DFT results

- BiInIr(110) surface [F-43m], t_film = 9.1 Å: PW91 (remark: doubtful: it includes the strain energy of another functional's geometry) surface energy σ 0.71 J/m2
- LaSrI4(001) surface [C2/c], t_film = 9.3 Å: PET-OMat-S (machine-learned potential) surface energy σ 0.23 J/m2
- 2H-CuInO2 [P63/mmc], (11-20) surface, 8.2 Å film: LDA surface energy σ 1.10 J/m2
- B1 ZrN(001) surface, t_film = 18.2 Å: PET-OMat-S (machine-learned potential) surface energy σ 1.18 J/m2
- Heusler LiPd2Ge [Fm-3m], (110) surface, 10.6 Å film: PBEsol surface energy σ 1.00 J/m2
- ordered Cd0.5Zn0.5Te(11-20) surface [R3m], t_film = 6.8 Å: PET-MAD-S 1.6 (machine-learned potential) surface energy σ 0.32 J/m2
- clinocervantite (SbO2), (001)-oriented surface, t_film = 11.7 Å: PBEsol surface energy σ 1.59 J/m2
- WCa2N2(010) surface [C2/m], t_film = 10.3 Å: PBE surface energy σ 0.77 J/m2
- ordered NbW0.5Mo0.5(010) surface [Cmmm], t_film = 9.1 Å: PBEsol surface energy σ 2.82 J/m2
- AlYLiSi2(100) surface [Imm2], t_film = 8.1 Å: PBEsol (remark: doubtful: it includes the strain energy of another functional's geometry) surface energy σ 1.12 J/m2
- Al2GaAs3(010) surface [Imm2], t_film = 6.1 Å: LDA (remark: doubtful: it includes the strain energy of another functional's geometry) surface energy σ 0.97 J/m2
- FeB-type NiY(001) surface [Pnma], t_film = 5.5 Å: PBE surface energy σ 1.20 J/m2
- W3Ge2Si4(100) surface [C2/m], t_film = 4.0 Å: PET-OMat-S (machine-learned potential) surface energy σ 1.91 J/m2
- Au3La(0001) surface [P6_3/mmc], t_film = 7.1 Å: PET-MAD-S 1.6 (machine-learned potential) surface energy σ 0.98 J/m2
- chalcopyrite SnZnAs2(110) surface [I-42d], t_film = 8.3 Å: SCAN (remark: doubtful: it includes the strain energy of another functional's geometry) surface energy σ 0.67 J/m2
- PdPtSi(10-10) surface [P-62m], t_film = 5.6 Å: PET-OMat-S (machine-learned potential) surface energy σ 1.52 J/m2
- ordered Mg0.5Zn0.5O(11-20) surface [R-3m], t_film = 6.1 Å: PBE+D3(BJ) (remark: doubtful: it includes the strain energy of another functional's geometry) surface energy σ 2.37 J/m2
- hexagonal ReB2(10-10) surface, t_film = 7.6 Å: PBE surface energy σ 3.19 J/m2
- rock salt NiH(001) surface, t_film = 7.3 Å: PBE (remark: doubtful: it includes the strain energy of another functional's geometry) surface energy σ 1.33 J/m2
- SnGeSeTe [Cm], (010) surface, 10.4 Å film: PBE (remark: doubtful: it includes the strain energy of another functional's geometry) surface energy σ 0.22 J/m2
- SiO2(010) surface [Pna2_1], t_film = 14.3 Å: PBEsol (remark: doubtful: it includes the strain energy of another functional's geometry) surface energy σ 1.97 J/m2; vs measured: SiO2 (amorphous): mean surface energy 0.259 J/m² (296 K, surface in air, HF solution calorimetry)
- OsSbSe(001) surface [P2_1/c], t_film = 11.8 Å: PET-OMat-S (machine-learned potential) surface energy σ 1.09 J/m2
- ordered In0.4Ga0.4Al0.2P(11-20) surface [R3m], t_film = 7.9 Å: PET-OMat-S (machine-learned potential) surface energy σ 0.63 J/m2
- TiO2(B) [C2/m], (100)-oriented surface, t_film = 17.6 Å: PBE surface energy σ 0.74 J/m2; vs measured: TiO2 (rutile, P42/mnm): mean surface energy 2.2 J/m² (calorimetry)